Calculations on monoclinic gallium vanadium oxide Ga₄V₂O₉ (No. 12) with r2SCAN+U yield a magnetic moment of 0.00 μB/atom.
With r²SCAN, we obtain for tetragonal titanium copper antimonide Ti₂CuSb₃ (No. 115) (remark: the magnetic order is undecided) a magnetic moment of 0.07 μB/atom.
Calculations on orthorhombic magnesium osmium oxide MgOsO₄ (No. 65) with r²SCAN yield a magnetic moment of 0.00 μB/atom.
Calculations on Gd2S3-type scandium(III) oxide with r²SCAN yield a magnetic moment of 0.00 μB/atom.
With r²SCAN, we obtain for Pr3NiSi3 (Imm2) (remark: 4f moments left out; the magnetic order is undecided) a magnetic moment of 0.10 μB/atom.
Calculations on triclinic iron titanium oxide Fe₇Ti₅O₁₈ (No. 1) with r2SCAN+U yield a magnetic moment of 0.13 μB/atom.
Calculations on tetragonal BIT with r²SCAN yield a magnetic moment of 0.00 μB/atom.
With r²SCAN, we obtain for orthorhombic scandium nickel silicide Sc₆Ni₂Si (No. 71) a magnetic moment of 0.00 μB/atom.
Calculations on monoclinic sodium manganese sulfide Na₂Mn₂S₃ (No. 15) with r²SCAN yield a magnetic moment of 0.00 μB/atom.
With r2SCAN+rVV10, we obtain for rucklidgeite (Bi₂PbTe₄) a magnetic moment of 0.00 μB/atom.
With r²SCAN, we obtain for tetragonal niobium telluride Nb₅Te₄ (No. 87) a magnetic moment of 0.00 μB/atom.
Calculations on tetragonal barium copper arsenide BaCu₆As₂ (No. 123) with r2SCAN+rVV10 yield a magnetic moment of 0.00 μB/atom.
With r2SCAN+rVV10, we obtain for tetragonal hafnium telluride HfTe₄ (No. 124) a magnetic moment of 0.00 μB/atom.
With r2SCAN+D4, we obtain for trigonal Bi₂Ge₂S₅ (No. 164) a magnetic moment of 0.00 μB/atom.
Calculations on wurtzite-derived Zn₂PN₃ with r²SCAN yield a magnetic moment of 0.00 μB/atom.
With r2SCAN+U, we obtain for Mg6VO8 (Fm-3m) (remark: the magnetic order is undecided) a magnetic moment of 0.07 μB/atom.
With r²SCAN, we obtain for triclinic lithium tin oxide Li₆Sn₂O₇ (No. 2) a magnetic moment of 0.00 μB/atom.
Calculations on CsCu2Br3 (Cmcm) with r2SCAN+rVV10 yield a magnetic moment of 0.00 μB/atom.
Calculations on tetragonal intermetallic Fe₂CoAl₄ (No. 139) with r²SCAN yield a magnetic moment of 0.31 μB/atom.
Calculations on orthorhombic BaSi₂O₂N₂ (No. 60) with r2SCAN+rVV10 yield a magnetic moment of 0.00 μB/atom.
With r²SCAN, we obtain for Ca2P2Se6 (P21/c) a magnetic moment of 0.00 μB/atom.
Calculations on rhombohedral titanium ruthenium silicide TiRu₅Si₄ (No. 166) with r²SCAN yield a magnetic moment of 0.00 μB/atom.
With r²SCAN, we obtain for orthorhombic zirconium zinc carbide Zr₂ZnC (No. 63) a magnetic moment of 0.00 μB/atom.
With r2SCAN+rVV10, we obtain for orthorhombic calcium bismuth oxide Ca₃Bi₂O (No. 63) a magnetic moment of 0.00 μB/atom.
With r²SCAN, we obtain for sodalite-type C4A3 a magnetic moment of 0.00 μB/atom.
With r²SCAN, we obtain for tetragonal intermetallic Ti₅Tc₄Cu (No. 123) a magnetic moment of 0.00 μB/atom.
Calculations on Cr3Si-type HgTi₃ with r²SCAN yield a magnetic moment of 0.00 μB/atom.
With r2SCAN+U+rVV10, we obtain for triclinic V₄Si₄O₁₃ (No. 2) a magnetic moment of 0.00 μB/atom.
Calculations on wolframite-type ferrous tungstate with HSE06 yield a magnetic moment of 0.00 μB/atom.
Calculations on LaGe (Pnma) with r²SCAN (remark: the magnetic order is undecided) yield a magnetic moment of 0.00 μB/atom.
With r²SCAN, we obtain for hexagonal intermetallic Ti₃Co₂Ga₃ (No. 189) a magnetic moment of 0.00 μB/atom.
With r²SCAN, we obtain for ye'elimite (tetracalcium trialuminate sulfate) (No. 217) a magnetic moment of 0.00 μB/atom.